DFT results

[ωB97X-D3(BJ)] gaseous C5Me5, name: pentamethylcyclopentadienyl radical: least positive Hirshfeld charge on one CH3 group = 0.01 e, most positive Hirshfeld charge on one CH3 group = 0.05 e, least positive Hirshfeld charge on one C atom that bears no H = -0.07 e, most positive Hirshfeld charge on one C atom that bears no H = 0.02 e, lowest Hirshfeld spin population on one CH3 group = -0.01, highest Hirshfeld spin population on one CH3 group = 0.08
[DFT-PBEsol] a single Co adatom on Ta(110) under 3% of biaxial tension (remark: the same calculation in r2SCAN+rVV10 missed its lab check on metal adatoms; functionals disagree on its spin): adsorption energy from the free atom (negative if bound) = -5.584 eV
[DFT-r2SCAN] a-InGaZnO4 cooled at a rate of 3 × 10¹² K/s, O atom (bonded to 2 In and 1 Ga; 3.92 Å from the defect) at interstitial H (charge -1; as H on metal; nearest metals Zn at 1.7 Å, In at 2.0 Å, Ga at 2.4 Å, Zn at 3.0 Å and Ga at 3.1 Å) (remark: not checked against measurements; a learned potential made the glass; usually not the lowest form at this charge; without the cell's charged background, about 0.2 eV higher per unit of positive charge; with the core hole its sign may differ): initial-state O 1s binding-energy shift (relative to its element's mean in the defect-free film) = -0.08 eV, initial-state O 1s binding-energy shift (relative to the same atom without the defect) = -0.20 eV
[HSE06 ΔSCF on r2SCAN geometries] amorphous In-Zn-O with In:Zn = 1:1, In atom (neighbours O at 2.14, 2.17, 2.25, 2.32 and 2.41 Å; H at 1.81 Å; nearest metal Zn at 3.06 Å; 1.81 Å from the defect) at an O vacancy holding two H (charge 0; as two H on metals; the missing O was bonded to 4 In; nearest metals In at 2.1 Å, In at 2.2 Å, In at 2.2 Å, In at 2.3 Å and Zn at 3.5 Å) (remark: not checked against measurements; a learned potential made the glass): core-level In 3d binding-energy shift (relative to its element's mean in the defect-free film) = -0.11 eV
[DFT-r2SCAN] single Ir atom inserted into an organosilicate glass network (SiCOH) with a 2:3 ratio of methyl groups to Si atoms, charge q = 0, average of all cells (remark: the glass is a bond-switching model): Bader charge of Ir (at the start of migration) = -0.42 e, net spin moment (at the start of migration) = 1 μB, distance from Ir to its nearest atom (at the start of migration) = 1.79 Å, strain energy of the glass (at the start of migration) = 7.45 eV
[RPBE//r2SCAN+rVV10] AlN(10-10), with one OH on each top Al and one H on each top N, after adsorbing 6.5 HF per nm², 0.93 nm² cell (remark: a rebuilt layer, which a real surface needn't reach; the starting surface has a lower form): shift of the vacuum level from the unmodified surface (against the potential deep in the slab) = -1.44 eV
[PBE0-D3(BJ)/SMD//B3LYP-D4] silicon–carbon bond rupture by HF together with a second HF in water for the Si(OH)3–CH3 cluster representing a low-k organosilicate, 1 M pre-complexed etchant, +3 explicit H2O, associative route (remark: this method missed its lab check): Gibbs energy barrier at 25 °C (largest rise from the reactants or any minimum reached first) = 164.4 kJ/mol, log10 of the Eyring rate per bond in s⁻¹ (25 °C, 1 mol/L of preassociated etchant) = -16.0
[r2SCAN-D4//ωB97X-D3(BJ)] gas-phase electron-impact dissociative ionization AlCl(NH2) + e⁻ → Cl⁺ + Al(NH2) + 2e⁻ (remark: not checked against measurements): thermochemical threshold energy at 0 K = 16.65 eV
[r2SCAN ΔSCF on r2SCAN+rVV10 geometries] bare Mo(110), Br atom (bonded to 3 Mo of the surface; one of 2 alike) of reacted Br2 (split into 2 × Br (on Mo)), coverage 0.89 per nm² (remark: not checked against measurements; other products may be lower): core-level Br 3d5/2 binding-energy shift (relative to Br bonded to Br in gaseous Br2, after adding the adsorbate-free surface's work function) = -3.20 eV, initial-state part of the Br 3d5/2 shift (relative to Br bonded to Br in gaseous Br2, after adding the adsorbate-free surface's work function) = 0.02 eV, final-state (screening) part of the Br 3d5/2 shift (relative to Br bonded to Br in gaseous Br2, after adding the adsorbate-free surface's work function) = -3.22 eV
[r2SCAN on HSE06 geometries] 4H-carborundum [P6_3mc, No. 186], Si-site W, 4H polytype, charge 0, spin 1, on the quasi-cubic site of Si, about C3v symmetry, nucleus: Si with 4 C at 1.87 to 1.89 Å, 3.2 Å from the atom with the most spin, mean of 3 alike (remark: the isotropic part lacks core polarization): isotropic ²⁹Si hyperfine coupling a = -31.6 MHz, axial ²⁹Si hyperfine coupling b (A∥ = a + 2b) = -1.59 MHz
[HISS] an As dangling bond (backed by one As, one Ga and one In) near the interface of Al2O3 on As-terminated In0.5Ga0.5As(001), 1.3 Å into the In0.5Ga0.5As from interface 1, the upper As-terminated (001) face of In0.5Ga0.5As against Al2O3, total charge 0, reaction: As• + HF → As-F + H (remark: one path at one site in one model; the dangling bond's spin starts on another atom; the released atom ends up bonded, not free; an end point may not be fully relaxed; may include a change elsewhere in the stack; more than one step, with one saddle converged; the path dips below its start; not checked against measurements): forward barrier = 1.50 eV
[transition-state theory on ωB97M-V//r2SCAN+rVV10] model SiOCH: methylated a-SiO2, 2.8 Si-CH3 nm⁻², 1.4 OH nm⁻², reaction C-H* + RuO4 → C-(RuO4·H)* at a full inhibitor layer of octylphosphonic acid (bound by OctPO3H2 + OH* → PC8H18O3* + H2O; 0.7 per nm²), at a gas pressure of 10 Pa, in a 1.45 nm² simulation cell (remark: not checked against measurements; an unconfirmed saddle; one patch of a glass that a learned potential made; the slab may have a lower form; with estimated vibrations): log10 of the net rate per site in s⁻¹, ignoring competing reactions (150 °C) = -8.2, log10 of the net rate per site in s⁻¹, ignoring competing reactions (250 °C) = -6.6, log10 of the net rate per site in s⁻¹, ignoring competing reactions (350 °C) = -5.5
[B2GP-PLYP-D3(BJ)//ωB97X-D3(BJ)] gas-phase dissociative attachment (e + GeCl2(NH2) → NH2⁻ + GeCl2) (remark: not checked against measurements): thermochemical threshold energy at 0 K = 0.98 eV
[r2SCAN on r2SCAN+rVV10 geometries] bare m-ZrO2(-111) surface, C atom (in C4F4; bonded to F and C, and to O of the surface) of reacted hexafluorobutadiene (split into C4F4 (on O and Zr) and 2 × F (on Zr)), adsorbate coverage of 0.75 per nm² (remark: other products may be lower; less sure, as electrons probably drifted into a level that the hole pulls down): Bader charge of C (with the core hole, counting its charge) = 0.50 e, adsorbate's gain of Bader electrons with the core hole (which overstates the charge transfer) = 1.05
[r2SCAN-D4//ωB97X-D3(BJ)] gaseous WO(NH2)⁺, triplet, cation of: amidooxotungsten (remark: the singlet is spin-contaminated, so the true gap may differ much; a ground state's spin is unsure): electronic energy of the singlet relative to the triplet = 0.17 eV
[r2SCAN on HSE06 geometries] monoclinic hafnium(IV) oxide [P2_1/c, No. 14], O-site S, charge +1, spin 1/2, on the O site with 3 Hf at a mean 2.08 Å, about C1 symmetry, nucleus: O with 4 Hf at 2.13 to 2.29 Å, 2.92 Å from the atom with the most spin (remark: this charge is never the stable one): quadrupole coupling eQVzz/h of ¹⁷O = -0.86 MHz, net spin on the atom (in its Voronoi cell) = 0.016 electrons
[DFT-PBEsol] polar orthorhombic Hf0.5Zr0.5O2 with Ti substituting for 6.25% of the cations, (111) film, 0% biaxial strain, one Hf15Zr15Ti2O64 SQS (remark: not checked against measurements): theoretical band gap (counting any defect levels) = 3.02 eV
[PBEsol on r2SCAN geometries] tungsten mononitride [Pm-3m, No. 221], Co_i diffusion (remark: not checked against measurements; a lower path may be missing): migration barrier (in all three dimensions) = 5.48 eV, solution energy at the highest saddle (against bulk Co) = 6.45 eV
[LAK ΔSCF on r2SCAN geometries] amorphous In2O3, O atom (of a hydroxyl; neighbours In at 2.15 Å (which has 5 O), In at 2.22 Å (5 O), In at 2.44 Å (6 O); H at 0.967 Å; 0.97 Å from the defect) at interstitial H (charge -1; as a hydroxyl; nearest metals In at 2.5 Å, In at 2.5 Å, In at 2.6 Å, In at 2.8 Å and In at 2.8 Å) (remark: a learned potential made the glass; it may ionize in a larger cell; metals trap two of the electrons, and in HSE06 such forms are almost never as stable as charge +1; includes a lasting rearrangement of the glass; without the cell's charged background, about 0.2 eV higher per unit of positive charge): core-level O 1s binding-energy shift (relative to its element's mean in the defect-free film) = 1.43 eV
[DFT-r2SCAN] face-centered cubic gold, Zr-vacancy complex, in the most stable geometry along its diffusion pathway (remark: the same calculation in PBEsol missed its lab check): lowest principal value of the elastic dipole (positive if it expands the crystal) = -4.1 eV, middle principal value of the elastic dipole (positive if it expands the crystal) = -3.8 eV, highest principal value of the elastic dipole (positive if it expands the crystal) = -3.8 eV
[ωB97X-D3(BJ)] gaseous NiMe2⁺, doublet, cation of: dimethylnickel: zero-point energy = 1.955 eV
[HSE06 on r2SCAN+rVV10 geometries] a 6-layer stack of H-MoTe2 in AbA BcB AbA BcB AbA BcB stacking, sites lettered from the bottom, anions in capitals (remark: not checked against measurements): mean electrostatic potential at layer 2's atoms minus layer 1's (from the bottom) = -40.9 mV, mean electrostatic potential at layer 3's atoms minus layer 2's (from the bottom) = 49.2 mV, mean electrostatic potential at layer 4's atoms minus layer 3's (from the bottom) = -49.2 mV, mean electrostatic potential at layer 5's atoms minus layer 4's (from the bottom) = 48.8 mV, mean electrostatic potential at layer 6's atoms minus layer 5's (from the bottom) = -57.4 mV
[DFT-r2SCAN] wurtzite-type ZnO containing Al at 8.33% of cation sites and charge-balancing cation vacancies at 4.17% of cation sites, σ = 0, single SQS configuration, Zn42Al4O48 (remark: the same calculation in r2SCAN+rVV10 missed its lab check): optical permittivity perpendicular to c = 4.00, optical permittivity along c = 4.07
[r2SCAN on r2SCAN+rVV10 geometries] Ir(111), with a quarter layer of O in fcc hollows (2×2), intact adsorbed SiMe2(NMe2)2, coverage 0.98 per nm²: work function with the adsorbate = 3.98 eV
[r2SCAN+rVV10] BuSH adsorbed on bare Rh(111), coverage 1.01 per nm², intact (remark: at best metastable, as a reacted form is lower in r2SCAN+rVV10): shortest bond from adsorbate S to surface Rh = 2.24 Å, largest change in S-C bond length on adsorption = 0.041 Å, largest change in S-H bond length on adsorption = 0.017 Å, largest change in C-H bond length on adsorption = 0.015 Å
[r2SCAN + Boltzmann transport] B2 ScRu [Pm-3m] (remark: this method missed its lab check): phonon-limited resistivity at 295 K = 6.70 μΩ cm, phonon-limited resistivity at 373 K = 8.68 μΩ cm, phonon-limited resistivity at 673 K = 16.0 μΩ cm
[transition-state theory on ωB97M-V//r2SCAN+rVV10] amorphous Al2O3 with 7.2 OH per nm², reaction C5H9O2* + H2 → tBuCOOH + H* at a full inhibitor layer of pivalic acid (bound by tBuCOOH + OH* → C5H9O2* + H2O; 3.6 per nm²), 1.11 nm² cell, gas at 10 Pa (remark: r2SCAN+rVV10 missed its lab check on layers' densities and losses; a higher saddle may lie on the way; one patch of a glass that a learned potential made; the slab has a lower form): Arrhenius activation energy of the reaction from the adsorbed state (250 °C) = 1.25 eV, log10 of the rate constant of the reaction from the adsorbed state in s⁻¹ (250 °C) = -3.0, log10 of the reverse rate constant in s⁻¹ (250 °C) = 9.4, log10 of the reaction probability per collision (250 °C) = -18.5
[harmonic transition-state theory on r2SCAN+rVV10//rev-vdW-DF2] H atom transfer from adsorbed C2H5 to the Si-terminated TaSi2(10-12) surface, leaving C2H4* (remark: the same calculation in rev-vdW-DF2 missed its lab check on barriers): log10 of the forward rate constant in s⁻¹ (200 °C) = 1.4, log10 of the forward rate constant in s⁻¹ (300 °C) = 3.3, log10 of the forward rate constant in s⁻¹ (400 °C) = 4.7, log10 of the backward rate constant in s⁻¹ (300 °C, per site at unit coverages) = 5.3
[ωB97M(2)//PBE0-D3(BJ)] gaseous NiCl2(NMe3): energy of the broken-symmetry singlet relative to the triplet = 27.3 kJ/mol
[transition-state theory on rev-vdW-DF2//r2SCAN+rVV10] amorphous TiO2 with 4.1×10¹⁴ OH/cm², reaction Ru(C6H6)(chd) → Ru(C6H6)* + chd (Ru(C6H6)(chd) = (benzene)(1,3-cyclohexadiene)ruthenium), at a gas pressure of 10 Pa, in a 1.46 nm² simulation cell (remark: this method missed its lab check on sticking probabilities; a higher saddle may lie on the way; a lower path may exist; an upper limit; its electronic state is in doubt; one patch of a glass that a learned potential made; with estimated vibrations): log10 of the rate constant of the reaction from the adsorbed state in s⁻¹ (250 °C) = 1.5
[ωB97X-D3(BJ)] gaseous BBr3(NCMe)⁺, doublet, cation of: (acetonitrile)tribromoboron: highest Hirshfeld spin population on one Br atom = 0.49, Hirshfeld spin population on the acetonitrile ligand = 0.00
[a collision-limit estimate on ωB97M(2)//PBE0-D3(BJ)] the gas-phase reaction TiPh(OMe)3 → Ti(OMe)3 + Ph (remark: not checked against measurements): log10 of an upper bound on the high-pressure rate constant in s⁻¹ (200 °C) = -11.2, log10 of an upper bound on the high-pressure rate constant in s⁻¹ (300 °C) = -5.6, log10 of an upper bound on the high-pressure rate constant in s⁻¹ (400 °C) = -1.7